{"compound": "B20 MnSi", "method": "EV93", "total magnetic moment per atom [μB/atom]": 0.50, "experiment": "saturation moment per atom 0.2 μB (below Curie temperature)"}
{"compound": "BaMn₂In₂", "space_group": "I4/mmm, #139", "method": "HSEsol", "total magnetic moment per atom [μB/atom]": 0.00}
{"compound": "Fe₂IrRh₃Pt₃", "space_group": "Cm, #8", "system": "(010) in-plane biaxial strain of +1.5%, no out-of-plane cell relaxation", "method": "r2SCAN meta-GGA", "remark": "not the ground state", "total magnetic moment per atom [μB/atom]": 0.97}
{"compound": "Sr8Ir4Fe3Co", "space_group": "R3m", "system": "on the lattice of Sr8Ir4CoPt3", "method": "DFT (PBEsol)", "total magnetic moment per atom [μB/atom]": 0.63}
{"compound": "FeIr₆Cu", "space_group": "P4/mmm, #123", "method": "HSE06 hybrid DFT", "total magnetic moment per atom [μB/atom]": 0.75}
{"compound": "H₆VO₃F₃", "space_group": "R3m, #160", "system": "under an applied pressure of 1.5 GPa", "method": "v2-sregTM", "total magnetic moment per atom [μB/atom]": 0.15}
{"compound": "BeMnS₂", "space_group": "I-42d, #122", "system": "under an applied pressure of 3 GPa", "method": "r2SCAN meta-GGA", "total magnetic moment per atom [μB/atom]": 0.00}
{"compound": "RuCoSi", "space_group": "P4/nmm", "system": "+3% biaxial strain in the (001) plane, other dimensions held", "method": "DFT (PBEsol)", "total magnetic moment per atom [μB/atom]": 0.35}
{"compound": "Mn2CoPtNi2", "space_group": "P4mm", "method": "DFT-LDA", "total magnetic moment per atom [μB/atom]": 1.19}
{"compound": "Heusler MnPd₂In", "system": "(001) in-plane biaxial strain of +3%, no out-of-plane cell relaxation", "method": "DFT-LDA", "total magnetic moment per atom [μB/atom]": 1.04}
{"compound": "Ba₃FeTa₂O₉", "space_group": "P-3m1, #164", "system": "biaxial ε∥ = +1.5%, (0001) plane", "method": "DFT (PBEsol)", "total magnetic moment per atom [μB/atom]": 0.27}
{"compound": "Ru₃CoCu₆Al₂", "space_group": "Cm, #8", "system": "[010] axis strained by +4.5%, remaining dimensions unchanged", "method": "DFT (PBEsol)", "total magnetic moment per atom [μB/atom]": 0.18}
{"compound": "MnAl", "space_group": "Pm-3m", "system": "-0.75% uniaxial strain along [111]", "method": "WC", "total magnetic moment per atom [μB/atom]": 0.93}
{"compound": "Sr₃Fe₂O₅", "space_group": "Cmmm, #65", "method": "optPBE-vdW", "total magnetic moment per atom [μB/atom]": 0.61}
{"compound": "RhSeSO₈", "space_group": "Cm, #8", "method": "r2SCAN0", "total magnetic moment per atom [μB/atom]": 0.09}
{"compound": "Co₃Ni₂", "space_group": "P4/mmm, #123", "system": "biaxial ε∥ = +1.5%, (110) plane", "method": "HSE06 hybrid DFT", "total magnetic moment per atom [μB/atom]": 1.41, "experiment": "unstrained Co0.6Ni0.4 (alloy, Fm-3m): saturation moment per atom 1.33 μB"}